First-principles data

With rev-vdW-DF2, we obtain for a neutral tantalum-site vacancy (site 1 of 2) in Ta2Hf3S5Se5 (space group P3m1, #156) (45-atom cell) an electronic DOS in a window of about ±0.4 eV centered on the Fermi energy of 0.251 states/eV per atom.
Calculations on Nb substituting for Sc in C15 ScIr2 (space group Fd-3m) (1 in 8) with r²SCAN (remark: doubtful: the average over energy may be far from the value at the Fermi level itself, and can even change the other way) yield an electronic DOS in a window of about ±0.4 eV centered on the Fermi energy of 0.788 states/eV per atom.
With LDA, we obtain for Hg substituting for In in InBi (space group P-6m2) (1 in 18) (remark: doubtful: it includes the strain energy of another functional's geometry) an energy of substitution of 0.26 eV.
With r²SCAN, we obtain for a (001) slab of Ti4W intermetallic (space group P2_1/m, #11) (13.8 Å film) a surface energy per unit area of 2.06 J/m².
With WC, we obtain for V substituting for W (site 2 of 2) in Ta2W3C5 (space group Cm) (1 in 9) an electronic DOS in a window of about ±0.4 eV centered on the Fermi energy of 0.555 states/eV per atom.
With HSE, we obtain for arsenic incorporated on the selenium sublattice in InSbSe2 (space group R-3m, #166) (1 in 14) a calculated E_LUMO − E_HOMO of 0.000 eV.
Calculations on a (101)-oriented slab of Sr6Sb3O2 (about 15 Å thick (on the ordered crystal's own axes), with C for the outermost O) with HSEsol yield a workfunction of 3.56 eV.
With GGA-PBEsol, we obtain for lithium incorporated on the indium sublattice in thortveitite-type In2Si2O7 (1 in 6) an energy of substitution of 3.84 eV.